DFT results

According to rVV10, triclinic C$_{5}$H$_{13}$N$_{3}$O$_{3}$ [No. 2] (+1% isotropic strain within the (001) plane) (remark: doubtful: the cell isn't fully relaxed) has an energy relative to the unstrained structure of 0.235 meV/atom and an average in-plane stress (σ$_{xx}$ + σ$_{yy}$)/2 (tensile > 0) of 0.412 GPa.

According to r²SCAN+D3(BJ), monoclinic GaBiS [No. 12] (+1% isotropic strain within the (100) plane) has an energy relative to the unstrained structure of 0.877 meV/atom and an average in-plane stress (σ$_{xx}$ + σ$_{yy}$)/2 (tensile > 0) of 0.586 GPa.

According to r²SCAN+D3(BJ), C20H16Br2 [P-1] (+1.5% biaxial strain in the (001) plane, other dimensions held) has an energy relative to the unstrained structure of 0.273 meV/atom and an average in-plane stress (σ$_{xx}$ + σ$_{yy}$)/2 (tensile > 0) of 0.291 GPa.

According to PET-MAD-S 1.6 (machine-learned potential), Cu3Sn [P63/mmc] (-1.2% biaxial strain in the (11-20) plane) has an energy relative to the unstrained structure of 1.792 meV/atom and an average in-plane stress (σ$_{xx}$ + σ$_{yy}$)/2 (tensile > 0) of -1.748 GPa.

At the PBEsol level, rhombohedral AcCd$_{2}$BiO$_{6}$ [No. 146] (-3.6% isotropic strain within the (0001) plane) shows an energy relative to the unstrained structure of 26.28 meV/atom and an average in-plane stress (σ$_{xx}$ + σ$_{yy}$)/2 (tensile > 0) of -7.608 GPa.

According to MACE-MPA-0 (machine-learned potential), tetragonal HfFeAl$_{5}$ [No. 123] (-3.6% biaxial strain in (110), no Poisson relaxation) has an energy relative to the unstrained structure of 50.71 meV/atom and an average in-plane stress (σ$_{xx}$ + σ$_{yy}$)/2 (tensile > 0) of -15.56 GPa.

According to MACE-MPA-0 (machine-learned potential), tetragonal MgCd$_{4}$O$_{5}$ [No. 87] (uniaxial strain ε = +2% along [100]) has an energy relative to the unstrained structure of 1.720 meV/atom and a uniaxial normal stress (compression negative) of 2.067 GPa.

At the MACE-MPA-0 (machine-learned potential) level, CsTlTaCl6 [P3m1] (+1.5% biaxial strain in the (0001) plane) (remark: doubtful: it relaxed to a cell whose proportions differ from the given one's by over 8%) shows an energy relative to the unstrained structure of 1.549 meV/atom and an average in-plane stress (σ$_{xx}$ + σ$_{yy}$)/2 (tensile > 0) of 0.462 GPa.

At the r2SCAN level, NbMoRuCo [F-43m] (+2.4% uniaxial strain along [111], other dimensions held) (remark: doubtful) shows an energy relative to the unstrained structure of 8.929 meV/atom and a uniaxial normal stress (compression negative) of 7.964 GPa.

According to MACE-MPA-0 (machine-learned potential), NbMoW5 [Cm] (-1.5% biaxial strain in the (001) plane) has an energy relative to the unstrained structure of 11.42 meV/atom and an average in-plane stress (σ$_{xx}$ + σ$_{yy}$)/2 (tensile > 0) of -7.607 GPa.

At the MACE-MPA-0 (machine-learned potential) level, trigonal Cd$_{4}$S$_{2}$SeTe [No. 156] (-3% [0001] uniaxial strain, lateral dimensions fixed) shows an energy relative to the unstrained structure of 5.984 meV/atom and a uniaxial normal stress (compression negative) of -2.154 GPa.

At the r2SCAN level, orthorhombic Nb$_{2}$MoIr$_{3}$Co$_{6}$ [No. 47] (+1.2% isotropic strain within the (001) plane) (remark: doubtful) shows an energy relative to the unstrained structure of 4.539 meV/atom and an average in-plane stress (σ$_{xx}$ + σ$_{yy}$)/2 (tensile > 0) of 4.638 GPa.

At the SevenNet-0 (machine-learned potential) level, tetragonal Hf$_{2}$GeSiO$_{8}$ [No. 82] (+1% isotropic strain within the (001) plane) shows an energy relative to the unstrained structure of 2.844 meV/atom and an average in-plane stress (σ$_{xx}$ + σ$_{yy}$)/2 (tensile > 0) of 4.420 GPa.

According to PBEsol, tetragonal BaMn$_{2}$Ge$_{2}$ [No. 139] (+2% biaxial strain in (001), no Poisson relaxation) has an energy relative to the unstrained structure of 7.560 meV/atom and an average in-plane stress (σ$_{xx}$ + σ$_{yy}$)/2 (tensile > 0) of 3.006 GPa.

At the EAM (force field) level, A15 W (uniaxial strain ε = +1% along [111]) shows an energy relative to the unstrained structure of 1.183 meV/atom and a uniaxial normal stress (compression negative) of 2.534 GPa.

According to r²SCAN+rVV10, orthorhombic HfZrSe$_{10}$ [No. 38] (-1.2% isotropic strain within the (001) plane) has an energy relative to the unstrained structure of 3.091 meV/atom and an average in-plane stress (σ$_{xx}$ + σ$_{yy}$)/2 (tensile > 0) of -1.613 GPa.